ordered Sc$_{0.5}$Al$_{0.5}$N [R-3m, no. 166], Se-on-N substitution (Se$_{N}$), 1 in 14 | LDA (remark: doubtful: it includes the strain energy of another functional's geometry) | substitution energy E$_{sub}$ 4.62 eV
trigermanium tetranitride [I-43d, no. 220], Se-on-N substitution (Se$_{N}$), 1 in 16 | PBE (remark: doubtful) | substitution energy E$_{sub}$ 3.18 eV
ordered Si$_{0.5}$Ge$_{0.5}$ [R-3m, no. 166], As-on-Ge substitution (As$_{Ge}$) (next to 4 Ge), 1 in 16 | PBEsol | substitution energy E$_{sub}$ 0.42 eV
InGaSSe [Cm, no. 8], Cl-on-S substitution (Cl$_{S}$), 1 in 9 | PBE+D3(BJ) (remark: doubtful) | substitution energy E$_{sub}$ 0.33 eV
hafnium(IV) selenide [P-3m1, no. 164], Sb-on-Se substitution (Sb$_{Se}$), under -3% of biaxial strain in the (0001) plane, 1 in 18 | PET-MAD-S 1.6+D3(BJ) (machine-learned potential) | substitution energy E$_{sub}$ 2.66 eV
ordered Hf$_{0.5}$Ti$_{0.5}$Si [R-3m, no. 166], vanadium-on-Ti substitution, 1 in 8 | r2SCAN (remark: doubtful: it includes the strain energy of another functional's geometry) | substitution energy E$_{sub}$ 1.06 eV
β-antimony dioxide [C2/c, no. 15], Ge-on-Sb substitution (Ge$_{Sb}$) (4-fold site), 1 in 12 | r2SCAN+D3(BJ)-ATM (remark: doubtful: it includes the strain energy of another functional's geometry) | substitution energy E$_{sub}$ 1.17 eV
calcite-type magnesium carbonate, H-on-O substitution (H$_{O}$), 1 in 18 | PBEsol | substitution energy E$_{sub}$ 5.76 eV
ordered Mg$_{0.6}$Zn$_{0.4}$O [I4/mmm, no. 139], Cd-on-Mg substitution (Cd$_{Mg}$) (site 1 of 2), 1 in 15 | PBEsol | substitution energy E$_{sub}$ 3.99 eV
α-quartz silicon(IV) oxide [P3$_2$21, no. 154], N-on-O substitution (N$_{O}$), 1 in 18 | MACE-MPA-0+D3(BJ) (machine-learned potential) | substitution energy E$_{sub}$ 5.20 eV
SnF2 [P41212], Ge substituting for Sn, 1 in 8 | LDA (remark: doubtful: it includes the strain energy of another functional's geometry) | substitution energy E$_{sub}$ 0.59 eV
HfNbC$_2$ [P4/mmm, no. 123], Ta-on-Hf substitution (Ta$_{Hf}$), 1 in 8 | PBEsol | substitution energy E$_{sub}$ 0.53 eV